Simulation summary

r2SCAN meta-GGA predicts that W5Mo2N7 (P-6m2) (-2% uniaxial strain along [0001]) has an average volume per atom of 10.2 Å3/atom.
DFT (PBEsol) predicts that Hf2 Si8 Ti1 W1 (C222, No. 21) (+1.12% [001]/[100] shear strain) has a near-Fermi-level density of states (DOS, window half-width ≈ 0.4 eV) of 0.305 states/eV per atom.
DFT (PBE) predicts that Fe3 Mn2 Ni4 Pd1 (P4mm, No. 99) has an average volume per atom of 12.3 Å3/atom.
DFT (PBEsol) predicts that Li₂ZrF₆ (lithium hexafluorozirconate) (P3̄1m, No. 162) (-1% biaxial strain parallel to (0001)) has a total (electronic + ionic) dielectric constant of 9.5.
HSEsol gives ordered Sc₀.₇₅Al₀.₂₅N (P4/mmm, No. 123) (-1.2% axial strain in the [110] direction) a theoretical energy gap of 1.00 eV.
DFT (PBEsol) gives cubic hafnium oxide (Fm3̄m, No. 225) (remark: doubtful: it includes the strain energy of another functional's geometry) an E_form of -3.50 eV per atom. In the lab, HfO2 (monoclinic, P21/c) shows a formation enthalpy of -1144.7 kJ/mol (298 K).
HSE06@PBE gives Al2 Hf1 O6 Pb1 (P4/mmm, No. 123) (using the BaAl₂HfO₆ cell parameters) a theoretical energy gap of 3.54 eV.
PET-OMAD-S (machine-learned potential) predicts that Hf3NbAlSi3 (Pm) has a lowest zone-center optical phonon frequency (negative if imaginary) of 98.45 cm⁻¹.
MACE-MPA-0 (machine-learned potential) predicts that Hf2 In1 Li1 O6 (R3, No. 146) (+2% axial strain in the [0001] direction) has an average volume per atom of 12.7 Å3/atom.
DFT (PBE) predicts that O4 Ta1 (P4/mcc, No. 124) has a theoretical energy gap of 0.00 eV.
PET-MAD-S 1.6 (machine-learned potential) predicts that Pb2GeGa5 (P3m1) has an E_form of 0.10 eV per atom.
DFT (PBE) predicts that SnGe3Si2N8 (Pm) (+4.5% shear strain between [010] and [001]) has a theoretical energy gap of 1.94 eV.